DFT results

tetragonal Ni2PdAl (No. 123) by EAM (force field) -> volume per atom 14 Å³ per atom
BaCa3Rh6Cu2 (R3m) by HSE06 -> volume per atom 18 Å³ per atom
orthorhombic Ag2GeSiTe4 (No. 42), -1% uniaxial deformation along [001] by HSE06 -> volume per atom 31 Å³ per atom
AlIn5P4Sb2 (Cm) by r2SCAN -> volume per atom 28 Å³ per atom
ZrNb3Si2 (Fmm2) by PBEsol -> volume per atom 17 Å³ per atom
monoclinic Ti4B2SnPb (No. 10) by r2SCAN -> volume per atom 16 Å³ per atom
tetragonal MoPd4 (No. 87), (001) in-plane biaxial strain of +2% by MEAM (force field) -> volume per atom 15 Å³ per atom
rhombohedral Mn2FeMoO6 (No. 146) by r2SCAN (remark: doubtful: the run may have ended in a false, metastable or unconverged electronic or spin state) -> volume per atom 10 Å³ per atom
triclinic C18H12P4 (No. 2), at 2 GPa by r2SCAN+D3(BJ) -> volume per atom 11 Å³ per atom
B4Al2PSb5 (P3m1) by r2SCAN -> volume per atom 20 Å³ per atom
Sn6AlGaN2 (Amm2) by SevenNet-0 (machine-learned potential) (remark: doubtful: it relaxed to a cell whose proportions differ from the given one's by over 8%) -> volume per atom 21 Å³ per atom
Na2SiN2 (C2/m) by PBEsol -> volume per atom 15 Å³ per atom